mBEEF gives N3Ta4Ti2 (space group Cm) a D(E) averaged from about 0.2 eV below to about 0.2 eV above EF of 0.308 states/eV per atom.
In the lab, LiNbO3 (R3c) shows a thermal conductivity of 4.6 W/(m K), a thermal conductivity of 4.5 W/(m K) (single crystal, in the basal plane, 300 K) and a thermal conductivity of 4.4 W/(m K) (single crystal, along c, 300 K). PBEsol predicts that ferroelectric lithium metaniobate has a lowest zone-center optical phonon frequency (negative if imaginary) of 148.7 cm-1, an average lattice thermal conductivity at 300 K of 4.124 W m-1 K-1, a lattice thermal conductivity perpendicular to the c axis at 300 K of 3.729 W m-1 K-1, a phonon thermal conductivity along the c-axis at 300 K of 4.913 W m-1 K-1 and an average κL at 300 K (isotopically pure) of 4.130 W m-1 K-1.
r2SCAN predicts that TiAl5 (space group C2/m) (on the lattice of NiAl5) has a D(E) averaged from about 0.2 eV below to about 0.2 eV above EF of 0.630 states/eV per atom.
HSE06 gives CuInNi2 (space group Fm-3m) (remark: doubtful: it includes the strain energy of another functional's geometry) a formation enthalpy of -0.08 eV/atom.
PBEsol gives ScInW2O8 (space group P-3m1) (at 2 GPa) a static k value of 14.2.
PET-OMat-S (machine-learned potential) gives KPN2 (space group Fd-3m) a lowest zone-center optical phonon frequency (negative if imaginary) of -189.4 cm-1.
HSE06 gives AlN2Ta4Zn (space group P-6m2) (fixed V4ZnAlN2 cell) a D(E) averaged from about 0.2 eV below to about 0.2 eV above EF of 0.258 states/eV per atom.
PBEsol gives CaTe6Zn5 (space group P3m1) a CBM effective mass of 0.10 m_e.
HSE06 gives Ge2Hf6Ni (space group P-62m) (uniaxial [0001] strain of +0.5%) a D(E) averaged from about 0.2 eV below to about 0.2 eV above EF of 0.585 states/eV per atom.
PBEsol gives ordered Cd0.2Hg0.8S0.2Te0.8 (space group Imm2) (remark: without LO-TO splitting) a highest phonon wavenumber at q = 0 (without LO–TO splitting) of 230 cm-1.
r2SCAN gives Cd3PbS2Se2 (space group C2) (+1.5% shear deformation between [001] and [010]) a strain-induced change in total energy of 0.228 meV per atom and a shear stress of 0.169 GPa.
DD-RSH-CAM gives Ag3Rb3Sb2 (space group R-3m) (fixed Cs3Ag3Sb2 cell) a calculated lowest direct band-gap energy E_dir of 2.119 eV.